Simulation summary

* CrRbSe2 (#166), neutral Cr_i center, 28 atoms per supercell: PBEsol M_tot per cell 19 μB, largest atomic spin magnetic moment 3.040 μB
* AlSc4YN6 (#6), neutral Al_Sc center (site 2 of 4), 24 atoms per supercell: HSE06 computed largest energy gap near the Fermi level 1.442 eV, computed gap between the highest occupied and lowest unoccupied levels 1.442 eV
* ordered Sn0.25Ge0.75Te (#160), Hg_Ge center, 1 out of 12: r²SCAN lattice constant a 8.554 Å, lattice volume change on a per-atom basis 0.986 %
* Nb3As2P (#44): GAM (remark: doubtful: it includes the strain energy of another functional's geometry) enthalpy of formation -0.40 eV/atom
* Sn4Ge2PbSi (#8): GFN1-xTB (tight binding) volume per atom 30.6 A^3/atom
* Mn2GeBr6 (C2/m), sheet, 2 layers: rVV10 net magnetic moment μ 1.11 μ_B/atom
* Nb4SiBi2 (I4/mcm): HSE06 (remark: doubtful: it includes the strain energy of another functional's geometry) enthalpy of formation -0.38 eV/atom
* Rb4K2Fe2O5 (Cm), neutral O vacancy (site 2 of 3), 26-atom cell: PBEsol+DMFT highest long-lived on-site d-electron moment in the paramagnetic (PM) phase 3.819 μB, instantaneous d-shell moment (maximum over sites) 3.880 μB